Crystal  Symmetry  System  Theory  Remark  Result
TiVS4  P-3m1  under biaxial strain of -0.8% in the (0001) plane  DFT (LDA)  -  density of states within about 0.2 eV of the Fermi level 0.510 states/eV per atom; spin polarisation near the Fermi level 5.71 %; largest spin moment on one atom 0.439 μB
La2HgGeO6  P4/mmm  -  WC  -  energy of formation -2.00 eV per atom
ZrTaTe4  P-3m1  -  DFT-PBE  -  density of states within about 0.2 eV of the Fermi level 0.549 states/eV per atom
6H-ZnS  -  under biaxial strain of -0.8% in the (0001) plane  DFT-PBEsol  -  strain normal to the (0001) plane 0.516 %
Lu2Ge2O5  P-3m1  -  DFT-PBE  -  calculated smallest direct gap 0.879 eV
MnCl2  C2/m  -  DFT (LDA)  -  largest spin moment on one atom 4.259 μB
Cu2Pt3  P-3m1  -  DFT-PBE  -  density of states within about 0.2 eV of the Fermi level 1.337 states/eV per atom; Drude plasma energy (mean over directions) 5.182 eV; Drude plasma energy (in the basal plane) 4.957 eV; Drude plasma energy (along c) 5.606 eV; resistivity times mean free path, ρλ (mean over directions) 7.807 10⁻¹⁶ Ω m²; resistivity times mean free path, ρλ (in the basal plane) 8.503 10⁻¹⁶ Ω m²
CaMgMn2Bi4  Pmm2  P = 6 GPa  DFT (LDA)  -  density of states within about 0.2 eV of the Fermi level 0.566 states/eV per atom; largest spin moment on one atom 2.991 μB
Li5NbO5  C2/m  -  DFT-PBEsol  doubtful  hole mass (harmonic mean over directions) 1.751 m_e
ZnBiAlS4  I-4  -  DFT (LDA)  -  volume 22.9 Å³ per atom
PbTi2HfO6  R32  -  DFT-PBE  -  volume 12.1 Å³ per atom
AgBiPCl  Pmn21  -  PBE+D3(BJ)  -  longest distance from Bi to its first shell of neighbours 3.199 Å
oP10-FeB4  -  P = 2.5 GPa  DFT-PBE  -  density of states within about 0.2 eV of the Fermi level 0.336 states/eV per atom
Cu4Co6SO12  Fmm2  -  PBE+U  -  largest spin moment on one atom 2.810 μB
LuAlP2  P3m1  -  PET-OMAD-S (machine-learned potential)  -  lowest optical phonon at the zone centre (negative if imaginary) 50.27 cm⁻¹
Sb  P63/mmc  -  DFT-PBE  doubtful  density of states within about 0.4 eV of the Fermi level 0.481 states/eV per atom; energy relative to the Pm-3m structure 93.07 meV/atom
MoSiC2  P3m1  +3% biaxial strain in the (10-10) plane, other dimensions held  WC  -  calculated band gap 0.00 eV
Ge5C  I-4m2  -  DFT-PBE  -  volume 19.7 Å³ per atom
Cs2AuSbCl6  P4/mmm  at 3 GPa  PET-OMAD-S (machine-learned potential)  -  volume 27.5 Å³ per atom
InAlGaN3  Cm  -  DFT (LDA)  -  energy of formation -0.87 eV per atom
Sc2PBr3  P4/mmm  -  BLYP  -  volume 26.7 Å³ per atom
Al3PAs2  P3m1  -3% uniaxial strain parallel to [11-20]  MS2  -  calculated band gap 1.46 eV
ScY2AlN4  P-42m  -  DFT-PBE  -  energy of formation -1.36 eV per atom
Bi2Sb4Se6Te3  -  sheet  RPBE  -  ionization potential 5.60 eV